Calculated properties

Compound & Space group & Case & Method & Remark & A$_{iso}$(¹⁷⁷Hf) [MHz] & Dipolar ¹⁷⁷Hf hyperfine coupling constant T (A∥ = a$_{iso}$ + 2T) [MHz] \\
\hline
monoclinic HfO2 & P21/c & Tc on Hf's site, charge 0, spin 3/2, about C1 symmetry, nucleus: Hf with 7 O at 2.05 to 2.27 Å, 3.35 Å from the atom with the most spin & DD-PBE0 on HSE06 geometries & hardly checked against measurements for such a metal; the isotropic part lacks core polarization & 6.65 & 0.36 \\